| compound | space group | theory | rigidity modulus [GPa] | modulus of elasticity [GPa] |
|---|---|---|---|---|
| cubic FeMnSi2 | Fm-3m | r2SCAN | 135 | 345 |
| monoclinic ReCuO4 | P2_1/c | r²SCAN+U | 20 | 53 |
| monoclinic Pd9Rh26Nb9 | Cm | r2SCAN | 120 | 311 |
| orthorhombic CoFeSc | Imma | r2SCAN | 66 | 169 |
| trigonal Bi2S | P-3m1 | r²SCAN+rVV10 | 19 | 50 |
| Pt4AlTe4Br3 | P-3m1 | r²SCAN+rVV10 | 7 | 19 |
| orthorhombic AlLi3O3 | C222_1 | r2SCAN | 66 | 163 |
| orthorhombic ordered Ba0.75Ca0.25Al2 | Pmma | r2SCAN | 34 | 80 |
| orthorhombic Ni2BaP4 | - | r2SCAN | 55 | 142 |
| orthorhombic Ti3S | Cmcm | r2SCAN | 80 | 203 |
| orthorhombic Pd2CeBa | Pmmn | r2SCAN | 14 | 38 |
| hexagonal Ni4Li2O5 | P6_3mc | r²SCAN+U+rVV10 | 86 | 214 |